Calculated properties

## Au3BiSbSn [Cmcm, orthorhombic]
r²SCAN-L results
remark: doubtful: the cell and its end members may not have kept one structure
energy of mixing from Au3SnSb2 and Au3SnBi2 in the I4/mmm structure: 4.305 meV/atom